{"compound": "clean Cu(111) surface", "system": "surface Cu atom (bonded to 9 Cu, and to N of the adsorbate; 0.2 Å above the adsorbate-free surface's top heavy atom) beside intact adsorbed As(NMe2)3, surface coverage 1.14 nm⁻²", "method": "RPBE ΔSCF on r²SCAN+rVV10 geometries", "remark": "its lab check passed, but had no case like this", "Cu 2p3/2 BE (vs. E_F, one-point calibration to experiment) [eV]": 932.50, "binding energy offset of the copper 2p3/2 photoemission peak from the substrate's own peak [eV]": -0.31}